Calculated properties

We ran BEEF-vdW against the same mixture relaxed again on Ge2Sb2Se5 in P-3m1 (compare: mixture) (remark: relaxed again to a volume 10% larger than its try's) and found that its BEEF-vdW energy relative to the mixture of competing phases is 23 meV per atom.
We ran BEEF-vdW against the same mixture relaxed again on Ca3Ag3Zn8 in Immm (compare: mixture) (remark: relaxed again to a volume 10% larger than its try's) and found that its BEEF-vdW energy relative to the mixture of competing phases is -4 meV per atom.
When Bi1 Li3 Te3 in R-3 (compare: mixture) is calculated with BEEF-vdW against the same mixture relaxed again, the BEEF-vdW energy relative to the mixture of competing phases is 63 meV per atom.
When Ga2 Ge1 Ni2 in P-3m1 (compare: mixture) is calculated with BEEF-vdW against the same mixture relaxed again, the BEEF-vdW energy relative to the mixture of competing phases is 44 meV per atom.
We ran BEEF-vdW against the same mixture relaxed again on La1 Rh2 Ti2 in I4/mmm (compare: mixture) and found that its BEEF-vdW energy relative to the mixture of competing phases is 56 meV per atom.
When Al4 C4 Si1 in P6_3mc (compare: mixture) is calculated with BEEF-vdW against the same mixture relaxed again, the BEEF-vdW energy relative to the mixture of competing phases is 51 meV per atom.
We ran BEEF-vdW against the same mixture relaxed again on Ni1 Pr1 Sb2 in P4/nmm (compare: mixture) and found that its BEEF-vdW energy relative to the mixture of competing phases is -7 meV per atom.